Crystal	Symmetry	Case	Theory	Remark	Surface formation energy [J m-2]
tetragonal MgRh2Zn2	P4/mbm	(100) facet, thickness t = 3.4 Å	PBEsol	-	1.50
monoclinic Hf4ZrC2N3	C2/m	(110) facet, thickness t = 9.1 Å	HSE06	doubtful: it includes the strain energy of another functional's geometry	3.34
tetragonal Sr2Cu6As5	I4/mmm	(101) facet, thickness t = 4.1 Å	r²SCAN+rVV10+SOC	doubtful: it includes the strain energy of another functional's geometry	0.96
B2 VTc	-	(110) facet, thickness t = 6.3 Å	r²SCAN+SOC	-	3.27
rhombohedral TiNb3C3	R3m	(11-20) facet, thickness t = 6.2 Å	HSE06	doubtful: it includes the strain energy of another functional's geometry	3.32
orthorhombic CoPd2	Immm	(001) facet, thickness t = 16.2 Å	BLYP	doubtful: it includes the strain energy of another functional's geometry	1.10
monoclinic YScMn2CSi2	Cm	(010) facet, thickness t = 7.4 Å	r2SCAN	-	1.98
orthorhombic Hf2Nb2CN2	Imm2	(100) facet, thickness t = 11.0 Å	HSE06	doubtful: it includes the strain energy of another functional's geometry	1.74